First-principles data

Calculations on In₆Pd₃Rh₂ [P4/mmm] with PBE yield a theoretical density of 9.72 g/cm^3, a cohesive energy per atom of 3.73 eV atom⁻¹ and a DOS at EF of 0.57 per eV per atom.
Calculations on BaAg2SiTe4 [I222] with r2SCAN+rVV10 yield a theoretical density of 5.88 g/cm^3, a cohesive energy per atom of 3.54 eV atom⁻¹ and a DOS at EF of 0.019 per eV per atom.
Calculations on Cs₂F₆Hf [Fm3̄m] with r2SCAN yield a theoretical density of 4.73 g/cm^3.
Calculations on BaLa₄PtSi₄ [Cmcm] with r2SCAN yield a theoretical density of 6.07 g/cm^3, a ΔE vs. competing phases of 57 meV/atom, a cohesive energy per atom of 5.02 eV atom⁻¹ and a DOS at EF of 0.56 per eV per atom.